r²SCAN predicts that ordered W0.5Mo0.5 (space group Cm) has a formation energy from the elements of 0.00 eV per atom.